PW6B95-D3(BJ)//ωB97X-D3(BJ) predicts that the gas-phase silylation reaction Ga(CH3)3 + SiHCl3 → Ga(SiCl3)(CH3)2 + CH4 (remark: not checked against measurements) has an enthalpy of reaction at 298 K of -44.5 kJ mol⁻¹.
optB88-vdW//r²SCAN+rVV10 gives (2,4-dimethylpentadienyl)(ethylcyclopentadienyl)ruthenium adsorbed on a full inhibitor layer of acetic acid (bound by AcOH + OH* → C2H3O2* + H2O; 3.4 per nm²) on amorphous SiO2 with 4.1 OH per nm² (1.45 nm² cell) (remark: not checked against measurements; crowded by its periodic images; one patch of a glass that a learned potential made; the slab has a lower form) an adsorption energy of the intact molecule, negative when bound of -1.05 eV.
RPBE//r²SCAN+rVV10 gives the reaction N(surface) + 3 HF(g) → 3 F(surface) + NH3(g) on β-phase Si3N4(0001) surface carrying 6.0 fluorine atoms and 6.0 NH groups per nm² on which 2.0 nitrogen atoms per nm² have then been exchanged for 3 F apiece (1.50 nm² cell) (remark: not checked against measurements; a rebuilt layer, which a real surface needn't reach) an average reaction energy from zero to this coverage of -2.10 eV and a mean ΔE_rxn from 1.3 nm⁻² up to this coverage of -3.08 eV.
DD-PBE0 predicts that O at an interstitial site in amorphous InGaZnO4 formed by cooling at 3 K/ps (at a site where it rests at charge 0 as a peroxide ion, with O bonded to In at 2.19 Å, In at 2.22 Å, Zn at 2.26 Å, and O bonded to Ga at 2.10 Å, Zn at 2.11 Å) (remark: a learned potential made the glass; not checked against measurements, and a related check on crystals missed; a single hole may be bound too weakly; one site in one model) has a charge-state transition level (0/-1) under the CBM of 1.19 eV, a charge-state transition level (-1/-2) under the CBM of 1.79 eV, a charge-state transition level (0/-1) referenced to the VBM of 2.48 eV and a charge-state transition level (-1/-2) referenced to the VBM of 1.88 eV.
PBE0-D3(BJ)//ωB97X-D3(BJ) predicts that the loss of NH2 from SiH(NH2)2 to give SiH(NH2) in the gas phase (remark: not checked against measurements) has a bond dissociation energy D_0 of 2.87 eV.
DD-PBE0 on HSE06 geometries gives the nitrogen interstitial (N_i) in 4H-CSi (4H polytype, charge 0, spin 1/2, about Cs symmetry, nucleus: Si with 4 C at 1.87 to 1.89 Å, 3.09 Å from the atom with the most spin) (remark: the isotropic part lacks core polarization) an A_iso(²⁹Si) of -9.10 MHz and an anisotropic ²⁹Si hyperfine constant b (A∥ = a + 2b) of -0.68 MHz.
HSE06 on r²SCAN geometries predicts that an O atom (bonded to 2 In and 2 Zn at 1.99 to 2.30 Å) in amorphous In-Zn-O with In:Zn = 1:3 (defect-free, quenched sample 4) (remark: such values missed their lab check; a learned potential made the glass) has a ¹⁷O NMR quadrupolar coupling parameter C_Q of 1.93 MHz.
PBEsol on rescaled r²SCAN geometries gives the boron interstitial (B_i) in titanium aluminum carbide (Ti2AlC) (No. 194) (under 1 bar each of B2H6 and H2, if no compound forms) (remark: not checked against measurements; beyond the dilute limit, so only a formal value) a log10 of the boron solubility (atoms per host atom) at 100 °C of 3.4, a log10 of the boron solubility (atoms per host atom) at 400 °C of 4.2 and a log10 of the boron solubility (atoms per host atom) at 800 °C of 4.7.
optB88-vdW//r²SCAN+rVV10 gives Si2Cl6 adsorbed on clean (100)-oriented TiN surface (1.16 nm² cell) (remark: not checked against measurements; the adsorbed molecule has a nearly broken bond) an adsorption energy of the intact molecule, negative when bound of -3.08 eV.
r²SCAN+rVV10 predicts that a freestanding ZrO2 membrane with (210) faces and 8 cation layers, derived from the antipolar orthorhombic Pbca polymorph (indexed on a 10.1 × 5.3 × 5.1 Å cell, bare) (remark: this method missed its lab check) has a relative change in interlayer spacing from the bulk value for cation layers 1 and 2 (layer 1 at the surface, mean of the two faces) of -17.8 %, a relative change in interlayer spacing from the bulk value for cation layers 2 and 3 (layer 1 at the surface, mean of the two faces) of 8.6 %, a relative change in interlayer spacing from the bulk value for cation layers 3 and 4 (layer 1 at the surface, mean of the two faces) of -5.5 % and a relative change in interlayer spacing from the bulk value for cation layers 4 and 5 (layer 1 at the surface, mean of the two faces) of 3.2 %.
r²SCAN+rVV10 with HSE06 band edges gives interstitial F in rhombohedral Bi2Te3 (R-3m) (remark: a lower state may be missing; this method missed its lab check) a highest stable defect charge state of 1 e and a lowest thermodynamically stable charge state of -1 e.
HISS predicts that Ca on Al's site in alpha-Al2O3 (R-3c) (net spin 3 μB at charge +2 and 2 μB at charge +1) (remark: the spin is unsure; such values missed their lab check) has an effective phonon energy ħΩ in charge state +2, along the +2/+1 configuration coordinate of 55 meV, a structural relaxation energy of the q = +1 state from the atomic positions of the q = +2 state of 1.92 eV, a dimensionless Huang–Rhys coupling constant S for the defect relaxing in charge state +1 from its charge +2 geometry of 28, an effective phonon energy ħΩ in charge state +1, along the +2/+1 configuration coordinate of 64 meV and an emission FWHM at 0 K for electron capture in charge state +2 of 0.90 eV.